{"formula": "ordered AlSb0.5As0.5", "sg": "P-4m2", "case": "point defect B_Al, alloy with ordered site occupancies", "xc": "r2SCAN+rVV10 with HSE06 band edges", "stable dopant charge state q (the only one) [e]": 0.00}
{"formula": "ordered GeSe0.75S0.25", "sg": "P-1", "case": "point defect Cd_Ge, ordered alloy, 2i site coordinated by 1 S and 2 Se, mean distance 2.53 Å", "xc": "r2SCAN+rVV10 with HSE06 band edges", "remark": "a further charge may be stable", "stable dopant charge state q (the only one) [e]": 0.00}
{"formula": "ordered Ga0.875Al0.125As", "sg": "F-43m", "case": "point defect Bi_As, ordered alloy, 16e, Ga×4 at 2.46 Å on average", "xc": "DD-RSH-CAM", "stable dopant charge state q (the only one) [e]": 0.00}
{"formula": "galena (PbS)", "sg": "Fm-3m", "case": "Sr on Pb's site", "xc": "r2SCAN+rVV10 with HSE06 band edges", "remark": "this method missed its lab check", "stable dopant charge state q (the only one) [e]": 0.00}